Computed values

compound	space group	case	method	remark	result	experiment
Cu₃Ag	P4/nmm	-	r2SCAN	-	average volume per atom 13 Å^3/atom	-
ZrSnS3	Pnma	-	G0W0@r2SCAN, with spin-orbit coupling where it matters, averaged at 300 K, over all directions	-	average electron effective mass (G0W0) 0.757 m₀	-
BaAgSeF	P4/nmm	-	PBEsol, with HSE06's band energies	-	acoustic-mode share of the resistance to electron transport, to the nearest 5 percent 0.00 %; electron momentum relaxation time 13 fs; best-axis electron mobility from a full-matrix-element calculation 70 cm²/(V s); magnitude of the thermoelectric power α for electron doping of 10¹⁸ cm⁻³ within that model 330 μV K⁻¹; n-type density-of-states effective mass from HSE06 bands 0.33 m₀; basal-plane electron mobility (tetragonal, trigonal or hexagonal crystal) 70 cm²/(V s)	-
TaRu₂ (101)	I4/mmm	-	r2SCAN+rVV10	-	electron work function 4.5 eV	-
Mg₂ZnO₃	P3̄m1	-	derived from AMSET without the carriers' screening of phonons (r2SCAN's bands fitted to HSE06's, with spin-orbit coupling), and from the phonons' Boltzmann equation (r2SCAN)	-	figure of merit zT at 900 K and optimal electron doping, with κl scaled from its 300 K value 0.0435	-
CaBi₂Te₄ (0001)	R3̄m	-	r2SCAN+rVV10	-	surface energy per unit area 0.1 J/m^2	-
NiIrSi	Pnma	-	LDA	-	shear elastic modulus 81 GPa; E 221 GPa	-
Mg₂GaSbO₆	R3	-	r2SCAN	-	largest squared coupling factor of the longitudinal thickness mode 1.0 %; maximum longitudinal piezoelectric strain coefficient 3.1 pC/N; maximum longitudinal piezoelectric stress coefficient 0.55 C/m²; maximum e31,f 0.53 C/m²; maximum longitudinal piezoelectric voltage coefficient 30.9 mV m/N; highest thin-film figure of merit for energy harvesting (e31,f²/ε) 3.0 GPa	-
magnesium tin nitride	Pna2₁	-	r2SCAN	-	r2SCAN-BTE phonon thermal conductivity at room temperature, maximised over all directions 47.83 W m-1 K-1	-
Sc7Cu2Te2	Imm2	-	r2SCAN	-	bulk modulus B 74 GPa	-
ditin trioxide	P2₁/c	-	vdW-DF3-opt2	-	ρ 6.17 g/cm3; E_compound − E_competing phases 1 meV per atom	-
Tm2TeO6	P42/mnm	(100) surface	r2SCAN	-	surface energy per unit area 1.4 J/m^2	-
CsK₂Ho(PO₄)₂	P3̄m1	-	r2SCAN	4f moments left out	magnetic moment per atom 0.0 μB per atom	-
Ge₃SbTe₆	P2₁/m	-	Boltzmann equation in r2SCAN+rVV10	-	mean fractional phonon linewidth at room temperature from r²SCAN Boltzmann transport calculations 8.88 %	-
K₂HgGeTe₄	I4̄2m	-	r2SCAN with independent particles and HSE06's gap, where absorption reaches 1 per μm	by direct transitions alone, 0.44 eV above the indirect gap	photon energy at which the absorption coefficient reaches 1 μm⁻¹ 1.56 eV	-
Ca₃Ga₄O₉	Cmm2	-	DD-RSH-CAM with spin-orbit coupling	-	calculated bandgap energy 6.3 eV	-
Y₄O₄S₃	Amm2	-	Boltzmann equation in r2SCAN	-	r2SCAN BTE coherent share of κ_lat at room temperature 3.76 %; lattice thermal conductivity anisotropy ratio κ_max/κ_min at room temperature (BTE, r2SCAN) 2.51; lattice contribution to the thermal conductivity along the least conducting axis at room temperature, calculated by solving the BTE with the r²SCAN functional 3.82 W m-1 K-1; mean fractional phonon linewidth at room temperature from r²SCAN Boltzmann transport calculations 1.44 %; average lattice thermal conductivity at room temperature (r2SCAN) 7 W m-1 K-1	-
ordered Ta₀.₅Nb₀.₅O₂	P2₁	-	r2SCAN, without spin-orbit coupling, over all directions	-	effective mass of electrons 0.69 m₀	-
Zr2Be2Tl	Cmmm	-	r2SCAN	-	bulk modulus B 106 GPa	-
Mg₂Zn₃TeS₄	I4̄m2	temperature: 300	HSE06	-	largest principal value of the lattice thermal conductivity tensor at room temperature (HSE06, phonon BTE) 9.78 W m-1 K-1; HSE06-BTE average κ_lat at room temperature with no isotope scattering 8.05 W m-1 K-1; 4ph share of the total scattering rate of heat-carrying phonons at room temperature (HSE06 phonon BTE) 12.7 %; phonon MFP at 50% of cumulative κL at room temperature from the HSE06 Boltzmann transport equation 58.9 nm; κ_lat (a axis, 300 K, HSE06 BTE) 9.78 W m-1 K-1; κL along b at room temperature (BTE, HSE06) 9.78 W m-1 K-1	-
orthorhombic calcium metagermanate perovskite	-	-	r2SCAN	-	formation energy from the elements -2.5 eV atom⁻¹	CaGeO3 (triclinic, P-1): formation enthalpy = -1285.3 kJ/mol (298 K)
CdMn7O12	Im-3	-	r2SCAN	-	formation energy from the elements -2.0 eV atom⁻¹	-
zinc-blende aluminum monophosphide	F4̄3m	-	ensemble Monte Carlo (on r2SCAN's valleys corrected by HSE06)	-	electron velocity roll-off from the peak field Ep to 2E_p 14 %; peak electron drift velocity 1.539 10⁷ cm/s; electric field to reach 90% of the maximum electron drift velocity 76 kV/cm; Monte Carlo electron mobility along the field 670 cm²/(V s); ensemble-averaged electron energy at a field strength of 100 kV/cm 0.157 eV; average electron velocity over the first 50 nm at 100 kV/cm 1.47 10⁷ cm/s	-
SrBi₂O₆	P3̄1m	-	r2SCAN+rVV10	-	shear elastic modulus 39 GPa; E 101 GPa	-